We ran r2SCAN on HSE06 geometries on the Zn–Zn complex ($\mathrm{Zn_{Si}}$–$\mathrm{Zn_{Si}}$) in diamond cubic Si [Fd$\bar{3}$m] (charge +1, spin 1/2, about C2h symmetry, nucleus: Si with 4 Si at 2.34 to 2.36 Å, 2.34 Å from the atom with the most spin, mean of 4 alike) (remark: probably depends on the cell's size; sensitive to the k-mesh; the isotropic part lacks core polarization) and found that its isotropic HFCC of ²⁹Si is 0.80 MHz and its axial component b of the ²⁹Si hyperfine tensor (A∥ = a + 2b) is -1.79 MHz.

When a Ge monovacancy ($\mathrm{V_{Ge}}$) in zinc blende Si$_{0.5}$Ge$_{0.5}$ [F$\bar{4}$3m] (an ordered alloy, charge -3, spin 1/2, about C2v symmetry, nucleus: Si with 3 Ge at 2.47 to 2.56 Å and 1 Si at 2.73 Å, with the most spin, mean of 2 alike) is calculated with DD-PBE0 on HSE06 geometries (remark: a lower, rearranged state exists; the state is in doubt; the isotropic part lacks core polarization), the isotropic HFCC of ²⁹Si is -474 MHz and the axial component b of the ²⁹Si hyperfine tensor (A∥ = a + 2b) is -10.3 MHz.

When a substitutional Zn impurity at the Si site ($\mathrm{Zn_{Si}}$) in 4H-SiC (4H polytype, charge +1, spin 3/2, on the hexagonal site of Si, about C3v symmetry, nucleus: Si with 4 C at 1.87 to 1.88 Å, 1.87 Å from the atom with the most spin, mean of 3 alike) is calculated with DD-PBE0 on HSE06 geometries (remark: the isotropic part lacks core polarization), the isotropic HFCC of ²⁹Si is 6.08 MHz and the axial component b of the ²⁹Si hyperfine tensor (A∥ = a + 2b) is -0.44 MHz.

When C at an interstitial site ($\mathrm{C_{i}}$) in beta-Si$_3$N$_4$ [P6$_3$/m] (charge +3, spin 1/2, about Cs symmetry, nucleus: Si with 4 N at 1.70 to 1.86 Å, 2.83 Å from the atom with the most spin, mean of 2 alike) is calculated with r2SCAN on HSE06 geometries (remark: the isotropic part lacks core polarization), the isotropic HFCC of ²⁹Si is -29.7 MHz and the axial component b of the ²⁹Si hyperfine tensor (A∥ = a + 2b) is -2.44 MHz.

When the B–Ge complex ($\mathrm{B_{Si}}$–$\mathrm{Ge_{Si}}$) in α-quartz SiO$_2$ [P3$_2$21] (charge +1, spin 1, about C1 symmetry, nucleus: Si with 4 O at 1.59 to 1.69 Å, 1.69 Å from the atom with the most spin) is calculated with r2SCAN on HSE06 geometries (remark: HSE06, which gave the structure, may spread the hole too far; the isotropic part lacks core polarization), the isotropic HFCC of ²⁹Si is 11.1 MHz and the axial component b of the ²⁹Si hyperfine tensor (A∥ = a + 2b) is -0.28 MHz.